Simulation summary

crystal  space group  case  functional  remark  result
0.5 point of the 1/3[1-100] slip path on (0001) in random hcp Ru0.667Mo0.333  -  without segregation  RPBE on r²SCAN geometries  not checked against measurements  gamma-surface energy (GSFE) 550 mJ/m²
W(CO)4⁻ + NH3 channel of dissociative attachment to W(CO)4(NH3) in the gas phase  -  -  ωB97M-V//ωB97X-D3(BJ)  not checked against measurements  thermochemical threshold E_th(0 K) -0.34 eV
gaseous Si(nPr)  -  name: propylsilicon  r²SCAN-D4//ωB97X-D3(BJ)  not checked against measurements  vertical ionization energy 7.11 eV; adiabatic ionization energy 6.71 eV; vertical EA 0.97 eV; anion vertical detachment energy 1.12 eV
reaction 3 RhH(PF3)4(g) + 4 SiH4(g) → Rh3Si4(s) + 12 PF3(g) + 19/2 H2(g)  -  -  CCSD(T) with measured sublimation enthalpies and rev-vdW-DF2's formation energy of the solid  -  heat of reaction at 298 K (ΔH) -0.34 eV
hydroxylated α-Al2O3(0001) surface with 15.3 bridging OH groups per nm²  -  Al atom (in C3H9Al, which has no bond to the surface; bonded to 3 C) of the adsorbed product of the step O-SiMe3* + Al2Me6 → O-Al2Me5* + SiMe4 (earlier: SiMe3(NMe2) binds at O-H and loses NMe2 as HNMe2), coverage 0.73 per nm²  r²SCAN on r²SCAN+rVV10 geometries  the product may have lower forms  ground-state q_Bader(Al) 2.27 e; Bader atomic charge q(Al) in the core-hole final state, hole charge counted 2.24 e; adsorbate's uptake of Bader electrons in response to core ionisation (overstates the charge transfer) 0.08
clean Ru(0001) surface versus an a-HfO2 surface with 6.7 OH groups per nm²  -  initial uptake of trichloro(cyclopentadienyl)hafnium after the inhibitor (dimethylamino)trimethylsilane (100 Pa; a full layer wherever it stays), precursor at 10 Pa  transition-state theory on rev-vdW-DF2//r²SCAN+rVV10 (no better than guessing on published processes)  this method missed its lab check on sticking probabilities; first steps on ideal surfaces, not a film's selectivity; one patch of a glass that a learned potential made; the limits are for a further step that takes 1 s or no time; this approach missed its lab check on selectivity; uptake on HfO2 is rough; uptake on Ru(0001) is rough  lower estimate of log10 of the relative uptake rate, Ru(0001) vs. HfO2, at T = 250 °C -2.0; upper end of the range of log10(rate on Ru(0001) / rate on HfO2) for uptake at 250 °C 0.6
free pair of neutral oxygen and gallium atoms  -  lowest electronic state found, head-on collision, by centre-of-mass energy  scalar-relativistic LDA  not checked against measurements  minimum internuclear distance at a collision energy of 1 eV 1.260 Å; minimum internuclear distance at a collision energy of 3 eV 1.224 Å; minimum internuclear distance at a collision energy of 10 eV 1.134 Å; minimum internuclear distance at a collision energy of 30 eV 0.993 Å; minimum internuclear distance at a collision energy of 100 eV 0.783 Å; minimum internuclear distance at a collision energy of 300 eV 0.577 Å
C15 TaCr2  -  r2SCAN structure  HSE06 + Boltzmann transport with a constant relaxation time  the same calculation in r2SCAN missed its lab check on Hall coefficients for a constant mean free path  ordinary Hall effect (OHE) coefficient at 295 K (weak field, negative for electrons) 2.27 ×10⁻¹⁰ m³/C
SiF3I_ads → SiF2I_ads + F_ads on silicon-terminated tetragonal WSi2(112)  -  -  harmonic transition-state theory on RPBE//rev-vdW-DF2  the reactant is unbound in this method, so this means little  log10(k_1/s⁻¹), forward step, T = 200 °C 0.1; log10(k_1/s⁻¹), forward step, T = 300 °C 2.2; log10(k_1/s⁻¹), forward step, T = 400 °C 3.7
wurtzite AlN doped with 33.3% Er on the cation sites  -  stress-free, one quasi-random Al32Er16N48 cell  PBEsol  the same calculation in r2SCAN+rVV10 missed its lab check  high-frequency relative permittivity ε_∞ perpendicular to c 5.60; ion-clamped dielectric constant parallel to c 5.76
single Ru adatom on clean NiAl(110)  -  -  rev-vdW-DF2  the same calculation in r2SCAN+rVV10 missed its lab check on barriers  hopping barrier along the easiest diffusion direction 0.581 eV
Al substituting for Ti at the (113) twin boundary in C54 TiSi2  -  one solute atom per 0.72 nm², with a the shortest axis and c the longest  RPBE  not checked against measurements; the fracture surfaces are metastable  free-surface minus interface segregation energy per solute atom (Rice-Wang, negative = embrittling), with the solute at its as-cleaved surface site -0.63 eV
3C-SiC  F-43m  Mn on C's site  HSE06  this method missed its lab check  upper limit of the stable charge-state range 2 e; lowest charge state that is stable 0.00 e
wurtzite AlN co-doped with Zn (33.3% of cation sites) and Ta (16.7% of cation sites)  -  stress-free, one quasi-random Al24Zn16Ta8N48 cell  r²SCAN+rVV10  -  mean Bader charge on Al atoms 2.50 e; mean Bader charge on Ta atoms 2.51 e; mean Bader charge on Zn atoms 1.10 e; mean Bader charge on N atoms -2.04 e
amorphous In-Ga-Zn oxide (In:Ga:Zn = 2:2:1)  -  In atom (bonded to 6 O at 2.05 to 2.39 Å), defect-free, quenched sample 3  r²SCAN  such values missed their lab check, which had only other elements; a learned potential made the glass  indium-115 quadrupolar coupling C_Q 221 MHz; quadrupolar asymmetry 0.84
ferroelectric orthorhombic hafnium(IV) oxide  -  missing hafnium atom (V_Hf), charge -1, spin 1/2, about C1 symmetry, nucleus: Hf with 7 O at 2.06 to 2.39 Å, 3.23 Å from the atom with the most spin  HSE06  the state is in doubt; the electron may be partly the host's own  spin density integrated over the atom's Voronoi cell -0.003 electrons; d-orbital spin population in the atom's PAW sphere -0.002 electrons
the reaction SiH* → H* + Si* on Ru(0001)  -  -  harmonic transition-state theory on r²SCAN+rVV10//rev-vdW-DF2  the same calculation in rev-vdW-DF2 missed its lab check on barriers  log10(k_1/s⁻¹), forward step, T = 200 °C 12.4; log10(k_1/s⁻¹), forward step, T = 300 °C 12.5; log10(k_1/s⁻¹), forward step, T = 400 °C 12.6; log10(k_rev/s⁻¹) at 300 °C, per site at unit coverages 10.3
Si(100)-(2×1):H,NH2 (one of each per dimer, NH2 at the same end of every dimer in a row)  -  band of the Si-H stretch of SiH bonded to three Si (2 modes per cell) at the reacting site before the step N-H* + MoO2Cl2 → N-MoO2Cl* + HCl, 1.2 nm² cell  PBEsol  -  average length of the stretching bonds 1.512 Å
Pt(PF3)4 on the bare copper (111) surface  -  coverage 1.14 per nm², reacted: split into PtP4F11 (on Cu) and F (on Cu), 1 P-F bond opened  rev-vdW-DF2  the same calculation in r2SCAN+rVV10 missed its lab check; other products may be lower  reactive adsorption energy E_ads vs. gas-phase adsorbate (more negative = stronger binding) -0.61 eV
β-trisilicon tetranitride  -  tantalum on the silicon site (Ta_Si), net spin 1 μB at charge 0 and 0 μB at charge -1  HISS  the spin is unsure; this method missed its lab check  (1−/0) charge transition level above the VBM 5.00 eV; (1−/0) charge transition level below the CBM 1.63 eV
gas-phase dissociation ZrEtCl → ZrCl + C2H5  -  -  PBE0-D3(BJ)//ωB97X-D3(BJ)  not checked against measurements; a ground state's spin is unsure  dissociation energy at 0 K 2.90 eV
orthorhombic Ni3Sb  -  with the a axis shorter than b  LAK  not checked against measurements  areal ballistic conductance for transport normal to the (111) plane 0.900 ×10¹⁵ S/m²; orientation-averaged ballistic conductance per unit area 0.876 ×10¹⁵ S/m²
a 6-atom Pd cluster on bare WC(0001), ending in W  -  lowest heaped or upright form  r²SCAN+rVV10  -  minimum Pd-Pd interatomic distance in the cluster 2.58 Å; d_min(W_surf) 2.59 Å; cluster charge by Bader (QTAIM) partitioning -2.47 e; net spin magnetization of the cluster by Hirshfeld partitioning 0.0 μ_B; E_adh, frozen free-cluster reference (positive = bound) 17.55 eV
free pair of neutral sodium and zirconium atoms  -  lowest electronic state found, relative to the separate atoms  scalar-relativistic CCSD(T)  not checked against measurements  interatomic potential at 1.3 Å 27.46 eV; interatomic potential at 1.4 Å 18.81 eV; interatomic potential at 1.5 Å 12.80 eV; interatomic potential at 1.6 Å 8.801 eV
aqueous conversion of [Si(C2H4NO2)(OH)5]²⁻ (octahedral, singlet, ligand bound by 1 amine N) to [SiO2(C2H4NO2)(OH)]²⁻ (tetrahedral, singlet, ligand bound by 1 amine N)  -  balanced by liquid water; ligand, in any protonation state: glycinate  PBE0-D3(BJ)/SMD//B3LYP-D4 with no outer waters  not checked against measurements  standard-state Gibbs free energy change (25 °C) -0.1 kJ mol⁻¹
pentatitanium trisilicide  P63/mcm  0.2 at.% excess Ti  r²SCAN + transition-state theory with r²SCAN vibrations  this method missed its lab check on diffusion in compounds; a lower path may exist; uses lower magnetic states in which it wasn't relaxed  local Arrhenius slope −k_B ∂ln D/∂(1/T) at 300 °C for net-transport, non-tracer D of Si within the basal plane 4.31 eV; log10 of the mass-transport (not tracer) diffusion coefficient of Si in cm²/s at 100 °C in the basal plane -61.1; log10 of the mass-transport (not tracer) diffusion coefficient of Si in cm²/s at 300 °C in the basal plane -40.8; log10 of the mass-transport (not tracer) diffusion coefficient of Si in cm²/s at 400 °C in the basal plane -35.2; in-plane (basal) D_0 for net mass transport of Si, non-tracer 0.001 cm²/s; V_a of basal-plane D_Si (net-transport diffusivity, not tracer) 0.77 atomic volumes
columbium  Im-3m  substitutional lead (Pb_Nb)  r²SCAN  -  defect relaxation volume (216-site supercell) 5.5 Å3; distance from the point-defect atom to the closest niobium atom 2.97 Å; Q_Bader(Pb), defect atom -0.97 e
an isolated pair of neutral Ru and Pb atoms  -  lowest electronic state found, classical scattering by the repulsive part of the potential, by centre-of-mass energy  scalar-relativistic CCSD(T)  not checked against measurements; a point of its curve is missing; less sure, as one determinant describes the pair poorly  σ_MT(E = 100 eV) 5.69 Å²; σ_MT(E = 300 eV) 3.71 Å²; σ_MT(E = 1000 eV) 2.12 Å²; σ_MT(E = 3000 eV) 1.19 Å²
ScCu2  I4/mmm  -  PBEsol + Boltzmann transport  the same calculation in r2SCAN missed its lab check  EMFP at 295 K, ∥ a (ρλ product / phonon-limited resistivity) 11.3 nm; electron mean free path λ along c at 295 K, from the ρλ product and the phonon-limited resistivity 11.4 nm; current-weighted electron MFP along a at 295 K 12.1 nm; current-weighted electron MFP along c at 295 K 12.4 nm
reaction Mo(OAc)3(g) → Mo(OAc)2(g) + OAc(g)  -  -  B2GP-PLYP-D3(BJ)//ωB97X-D3(BJ)  not checked against measurements  dissociation energy at 0 K 4.17 eV
perovskite BaTiO3 with 1 Sc for Ti and 1 Ta for Ti in 8 formula units  -  lowest arrangement found, stress-free, space group Cm, pseudocubic axes a ≤ b ≤ c  PBEsol on r²SCAN+rVV10 geometries  not checked against measurements  a-axis Born effective charge averaged over the Ba atoms 2.77 e; average Z*_bb(Ba) 2.77 e; mean cc component of the Born effective charge tensor of Ba 2.83 e; a-axis Born effective charge averaged over the Ti atoms 6.16 e; average Z*_bb(Ti) 6.16 e; mean cc component of the Born effective charge tensor of Ti 5.64 e
amorphous indium gallium oxide with an atomic In:Ga ratio of 1:2  -  O atom (bonded to 1 In and 2 Ga; 2.71 Å from the defect) at an O vacancy holding one H (charge +1; as H on metal; the missing O was bonded to 4 Ga; nearest metals Ga at 1.8 Å, Ga at 2.0 Å, Ga at 2.2 Å, Ga at 2.2 Å and Ga at 3.3 Å)  r²SCAN  not checked against measurements; a learned potential made the glass; without the cell's charged background, about 0.2 eV higher per unit of positive charge; with the core hole its sign may differ  initial-state O 1s core-level binding energy shift relative to the O average in the defect-free film 0.22 eV; defect-induced initial-state shift in the O 1s binding energy of the same atom -0.16 eV